DFT results

Task: estimate the r2SCAN result for ScPd7Te2 [I4/mmm].
Answer: DOS(EF) 0.51 per eV per atom

Q: What does r2SCAN give for MgCoNi14 [Amm2]?
A: The DOS(EF) is 1.10 per eV per atom.

Task: estimate the r2SCAN result for Au6Sn2Ge [C2/m].
Answer: DOS(EF) 0.35 per eV per atom

Task: estimate the r2SCAN result for V6Rh5Pt [Immm].
Answer: DOS(EF) 0.77 per eV per atom

Q: What does r2SCAN give for CrAu5 [Cm]?
A: The DOS(EF) is 0.32 per eV per atom.

Q: What does r2SCAN give for Fe14CoAl [Cmmm]?
A: The DOS(EF) is 0.48 per eV per atom.

Q: What does r2SCAN give for Hf4W2C3P3 [C2/c]?
A: The DOS(EF) is 0.25 per eV per atom.

Q: What does r2SCAN give for Ta8Al7 [P4_2/mnm]?
A: The DOS(EF) is 0.57 per eV per atom.